First-principles data

trigonal MgO<sub>2</sub>H<sub>2</sub>(0001) with a trigonal silicon nitride (10-10) overlayer by r2SCAN+rVV10 => work of separation 1.50 J/m², shortest interatomic distance across the interface 1.62 Å, interface dipole potential 3.93 eV
SnS on ZrNBr by HSE06 with r2SCAN's spin-orbit shift => calculated band gap E<sub>g</sub> of ZrNBr 2.58 eV, calculated band gap E<sub>g</sub> of SnS 2.13 eV
P63/mmc Co(10-10) on Pnma SrCaSi(001) by r2SCAN+rVV10 with HSE06 band edges (remark: this method failed a lab check: a barrier's change between two metals on one substrate) => Schottky barrier to the conduction band 0.410 eV, Schottky barrier to the valence band 0.431 eV
interface between bismuth and boron arsenide (110) by r2SCAN with HSE06 band edges (remark: this method failed a lab check: a barrier's change between two contacts on one III–V crystal; this method failed a lab check: a barrier's change between two nitrides or other such compounds on Si or Ge) => Schottky barrier to the conduction band 1.43 eV, Schottky barrier to the valence band 0.336 eV
monoclinic strontium dialuminate (001) with a cubic carbon(100) overlayer by r2SCAN+rVV10 => work of separation 2.77 J/m², shortest interatomic distance across the interface 1.25 Å
cubic sodium bromide (100) with a cubic potassium manganese fluoride (100) overlayer by r2SCAN+rVV10 => work of separation 0.688 J/m², shortest interatomic distance across the interface 2.54 Å, interface dipole potential -1.21 eV
Fm-3m Ir(111) on Fddd TiSi2(001) by r2SCAN+rVV10 => work of separation 5.70 J/m², shortest interatomic distance across the interface 2.43 Å, contact potential difference (CPD) 1.97 eV
P63/mmc Ru(0001) on R-3m NaN3(01-12) by r2SCAN+rVV10 with HSE06 band edges (remark: this method failed a lab check: a barrier's change between two metals on one substrate) => Schottky barrier to the conduction band 2.23 eV, Schottky barrier to the valence band 3.01 eV
indium monoselenide (0001) [P6<sub>3</sub>/mmc]/trigonal InSiTe<sub>3</sub>(0001) interface by r2SCAN+rVV10 with HSE06 band edges => VBO (InSe relative to InSiTe<sub>3</sub>) -0.187 eV, CBO (InSe relative to InSiTe<sub>3</sub>) 0.0619 eV
tetragonal SrZnF<sub>4</sub>(101) with a cubic niobium(110) overlayer by r2SCAN+rVV10 => shortest interatomic distance across the interface 2.23 Å, interface dipole potential 1.15 eV
cubic germanium telluride (100)/tetragonal AgIn<sub>5</sub>Se<sub>8</sub>(001) interface by r2SCAN+rVV10 with HSE06 band edges => VBO (GeTe relative to AgIn<sub>5</sub>Se<sub>8</sub>) 1.38 eV, CBO (GeTe relative to AgIn<sub>5</sub>Se<sub>8</sub>) 0.481 eV
tetragonal MnFe<sub>2</sub>Co<sub>3</sub> in P4/mmm, no. 123 by the RPA on formation and cohesion (on r2SCAN's orbitals) => cohesive energy E<sub>coh</sub> from ACFDT-RPA 4.02 eV atom⁻¹
monoclinic calcium titanium silicate (100) with a trigonal GST(0001) overlayer by r2SCAN+rVV10 => work of separation 0.352 J/m², shortest interatomic distance across the interface 3.07 Å, interface dipole potential -0.0813 eV
monoclinic tricalcium tungstate (010) covered by cubic molybdenum(110) by r2SCAN+rVV10 with HSE06 band edges (remark: this method failed a lab check: a barrier's change between two metals on one substrate) => Schottky barrier to the conduction band 0.401 eV, Schottky barrier to the valence band 4.22 eV
Fd-3m PrMg2(110) on P6/mmm HfB2(10-11) by r2SCAN+rVV10 => work of separation 2.80 J/m², shortest interatomic distance across the interface 2.45 Å, contact potential difference (CPD) -1.15 eV
cubic HoRh(110) with a cubic Ti<sub>3</sub>AlN(110) overlayer by r2SCAN+rVV10 => work of separation 3.26 J/m², shortest interatomic distance across the interface 2.47 Å, contact potential difference (CPD) -0.285 eV